First-principles data

| compound | system | theory | remark | Si-I separation at the saddle point for the dissociating bond [angstrom] | magnitude of the TS imaginary frequency with the slab atoms held fixed [1/cm] | net QTAIM charge on the adsorbate in the transition state [e] | zero-point vibrational energy correction to the forward reaction barrier [eV] |
|---|---|---|---|---|---|---|---|
| *SiBrI₂ → *SiBrI + *I on Mo₃Si(110) (Si-terminated) | - | rev-vdW-DF2 | - | 3.35 | 64 | -0.45 | -0.01 |
| the reaction SiCl2I2* → SiCl2I* + I* on Mo/Si-terminated tetragonal MoSi2(110) | - | rev-vdW-DF2 | the barrier may be too low, as DFT didn't follow the whole path | 3.93 | 25 | -0.80 | 0.00 |
| reaction SiFI* → SiF* + I* on Ru/Si-terminated CsCl-type RuSi(110) | - | rev-vdW-DF2 | - | 2.65 | 25 | 0.15 | -0.01 |
| elementary step SiCl₃I* → SiCl₃* + I* on the Si termination of C54-TiSi₂(111) at 8.8 nm⁻² Si precoverage | 1.36 nm² cell | rev-vdW-DF2 | - | 2.71 | 27 | -0.40 | -0.02 |